Computed values

With r2SCAN, we obtain for SrGa2O4 in Ama2 an index of refraction for a-polarized light of 1.757, a n (E ∥ b) of 1.775 and a n (E ∥ c) of 1.789.

With r2SCAN, we obtain for Ag2Al2Se3S in C2 a RI for light linearly polarised in the direction θ = 75° (from z), φ = 0° (from x) of 2.379, a RI for light linearly polarised in the direction θ = 15° (from z), φ = 180° (from x) of 2.445 and a n (E ∥ b) of 2.459.